Computed values

zincblende Si0.5Ge0.5, F–O complex (F(i)–O(i)), an ordered alloy, charge 0, spin 1/2, about Cs symmetry, nucleus: Ge with 4 Si at 2.40 Å, 3.83 Å from the atom with the most spin; HSE06 (remark: this charge is never the stable one; sensitive to the k-mesh); spin-up minus spin-down electron count in the atom's Voronoi cell: 0.046 electrons; net s-electron spin within the atom's projector augmented-wave sphere: 0.004 electrons; l = 1 component of the spin population in the atom's PAW sphere: 0.024 electrons; d-projected spin magnetization within the atom's PAW sphere: 0.002 electrons
F out-diffusion at the Ni/Si-terminated NiSi(111) surface, axes b < a < c, the most weakly bound atom of an adsorbed layer of 10.4 F atoms/nm² (8 per cell), with the others left on the surface, from its most stable site up to 2.15 Å deep to that on the surface; RPBE on rescaled rev-vdW-DF2 geometries (remark: not checked against measurements; metastable, as a structure with another adatom moved lies lower; the saddle leads to a state with another adatom moved); overall classical barrier height (ZPE excluded): 0.17 eV
interstitial O near the interface of monoclinic ZrO2(001) on amorphous SiO2, 2.4 Å into the monoclinic ZrO2 from interface 1, bonded to 1 O at charge +2, bonded to 1 Si + 1 Zr at charge -2; r2SCAN (remark: one site in one model; a metastable level in HSE06; includes a wider rearrangement of the stack; the defect moves or rebonds away from this site; not converged with the cell's size; its depth differs with its charge; the same calculation in HSE06 missed its lab check); CTL (+2/+1) relative to the m-ZrO2 VBM: 2.30 eV
Ti-doped rutile GeO2 (P42/mnm) with 4.17% of the Ge sites substituted (1.5×10²¹ cm⁻³), periodic array of neutral dopants, at the undoped r2SCAN lattice, no spin-orbit coupling; HSE06 on r2SCAN geometries (remark: this method missed its lab check); calculated doped-minus-undoped band gap difference using the host-like band edges: 0.188 eV
gallium nitride (GaN) (No. 186), recoil event initiated on the gallium sublattice, wurtzite structure, bonded to 4 N, 192-atom cell at 0 K, kicked along [0.91 -0.22 -0.69 -1], 48° from pointing at a bonded neighbour, on a line that passes 0.9 Å from the N atom 4.5 Å ahead; r2SCAN molecular dynamics (remark: not checked against measurements; from the kinematics of one head-on collision with a free atom); kinematic threshold energy Eth of incident H ions for any lasting lattice damage: 505 eV; kinematic threshold energy Eth of incident He ions for any lasting lattice damage: 138 eV; kinematic threshold energy Eth of incident B ions for any lasting lattice damage: 61.1 eV; kinematic threshold energy Eth of incident F ions for any lasting lattice damage: 42.2 eV; kinematic threshold energy Eth of incident Ar ions for any lasting lattice damage: 30.7 eV; kinematic threshold energy Eth of incident As ions for any lasting lattice damage: 28.4 eV
Mn substituting for Si at the coincidence interface of B20 CoSi(001) with Ti-terminated TiN(111), one solute atom per 1.15 nm², matched at 6:15 surface cells, rotated by 0°, TiN strained by 1.5% and -2.4%; PBEsol (remark: the same calculation in r2SCAN missed its lab check; an idealized interface, with no sites tried inside the TiN; the interface was relaxed in a higher electronic state; the conductor would break within itself first); Rice-Wang strengthening energy per solute atom (positive = strengthening, negative = embrittling), solute remaining on the TiN surface: 2.64 eV
reactant complex of the gas-phase ligand exchange Hf(N(CH3)2)3Cp + Al(CH3)3 → Hf(N(CH3)2)2(CH3)Cp + Al(N(CH3)2)(CH3)2, singlet; PW6B95-D3(BJ)//ωB97X-D3(BJ) (remark: not checked against measurements); ΔH_298 with respect to the isolated reactants: -102.7 kJ/mol
bare Pt(111), ordered monolayer of the amine C18H39N (R-NH2 → RNH2*, R = octadecyl); r2SCAN+rVV10 on rev-vdW-DF2 geometries (remark: not checked against measurements; a small difference, which magnifies errors); incremental reaction energy per added molecule (3.75 → 4.28 nm⁻², negative if exothermic): -1.6 eV; incremental reaction energy per added molecule (4.28 → 5.00 nm⁻², negative if exothermic): -1.7 eV
reaction HCOOH* → HCO* + OH* on Ir(111) precovered with 1.9 hfac per nm², 1.61 nm² cell, hfac: hexafluoroacetylacetonate; harmonic transition-state theory on r2SCAN+rVV10//rev-vdW-DF2 (remark: the same calculation in rev-vdW-DF2 missed its lab check on clean surfaces' barriers; any barrier to entering the layer is left out); base-10 logarithm of the reaction probability per incident gas molecule at 300 °C, if not blocked by the layer: -0.1
substitutional N on the O site near the interface of SiO2 on the polar faces of Al0.25Ga0.75N, 2.5 Å into the amorphous SiO2 from interface 2, the N face, (000-1), of Al0.25Ga0.75N against SiO2, at a site bonded to 2 Si; HSE06 (remark: one site in one model; includes a wider rearrangement of the stack; not converged with the cell's size; this method missed its lab check); (+2/+1) charge transition level above the VBM of amorphous SiO2: 1.76 eV; E_CBM(a-SiO2) − ε(+2/+1): 5.71 eV
interstitial O near the interface of amorphous HfO2 on amorphous Al2O3, 1.5 Å into the amorphous Al2O3 from interface 1, bonded to 2 O at charge +2, bonded to 2 Al + 1 Hf at charge -2; TASK (remark: one site in one model; a metastable level in HSE06; not converged with the cell's size; the same calculation in HSE06 missed its lab check); (0/-1) charge transition level above the VBM of amorphous HfO2: 1.72 eV
interstitial Rh atom in low-density a-SiO2, charge 0, mean over cells; HSE06 on r2SCAN geometries (remark: not checked against measurements; the glass is a bond-switching model); barrier for 10 Å migration out of its deepest site: 1.07 eV
Q³ α-cristobalite SiO2(101) surface (4.9 SiOH nm⁻²), band of the Si-O stretch of OH bonded to Si (mixed with the bend of OH bonded to Si; motion of the slab's own bonds; 5 modes per cell) at the reacting site before the step O-H* + SiH2I2 → O-SiH2I* + HI, 1.6 nm² cell; PBEsol (remark: not checked against measurements); infrared intensity I⊥ (per cell, field perpendicular to the surface plane): 300 km/mol
monoclinic ZrO2 (P21/c), Ge on Zr's site next to Ti on Zr's site, charge +1, spin 1/2, about C1 symmetry; HSE06 (remark: a lower, rearranged state exists); total net spin on germanium atoms: -0.01 electrons; total net spin on oxygen atoms: 1.05 electrons; total net spin on titanium atoms: -0.03 electrons; total net spin on zirconium atoms: -0.01 electrons
N2H4 on I/Mo(321) at an I precoverage of 5.4 atoms/nm², 1.11 nm² cell; rev-vdW-DF2; net adsorbate charge (Bader partitioning of the electron density): 0.04 e; adsorption-induced work function shift Δφ: -0.17 eV; highest harmonic vibrational frequency of the adsorbate: 3301 cm⁻¹
W (No. 229), step edge parallel to [-111] between (211) terraces, unreconstructed, one layer high, from the vicinal (734) surface with terraces 15.6 Å wide; PBEsol; E_step(unrelaxed) − E_step(relaxed) per step period: -85 meV; number of extra broken bonds per step period relative to the terraces (3.28 Å cutoff): 0.00; period along the step edge: 2.73 Å; ledge height: 1.29 Å